the Ni-doped (11-21)[1-100] symmetric tilt GB in hcp Ru (0.84 nm² per solute atom) was studied in DFT (r2SCAN) (remark: not checked against measurements; the host has moments that may be an artifact), where its free surface segregation energy E_seg (bulk Ru substitutional reference, most stable site on either fracture surface, exothermic negative) equals -0.85 eV.
Within DFT (r2SCAN), Ti at the coincidence interface of Ru(0001) with Ti-terminated TiN(111) (one solute atom per 1.01 nm², matched at 16:13 surface cells, rotated by 13.9°, TiN strained by 0.3% and 0.3%) (remark: not checked against measurements; an idealized interface, with no sites tried inside the TiN; the conductor would break within itself first) is found to have a surface segregation energy E_seg^surf relative to substitution in bulk Ru, solute on the Ru fracture surface (negative if bound) of -0.60 eV.
Within DFT (r2SCAN), the Ru(0001)/β-Si3N4(0001) CSL heterointerface containing Ni (solute coverage 1 atom per 1.58 nm², 25:3 coincidence cell, 30° rotation, Si3N4 strained 2.6% and 2.6%) (remark: not checked against measurements; an idealized interface, with no sites tried inside the Si3N4) is found to have a surface segregation energy E_seg^surf relative to substitution in bulk Ru, solute on the Ru fracture surface (negative if bound) of -0.50 eV.